We ran r²SCAN+U+rVV10 on KCrVCl6 in No. 163 and found that its occupation n_3p per Cl atom is 5.5 and its occupied Cl 3p band center relative to the valence band maximum is -3.68 eV.
When Ni2ZnGa2 in P4/mbm is calculated with r²SCAN, the occupation n_3d per Ni atom is 9.0, the occupied Ni 3d band center relative to the Fermi level is -2.24 eV, the occupation n_3d per Zn atom is 10, the occupied Zn 3d band center relative to the Fermi level is -7.77 eV, the occupation n_4s per Ga atom is 1.2 and the occupied Ga 4s band center relative to the Fermi level is -7.39 eV.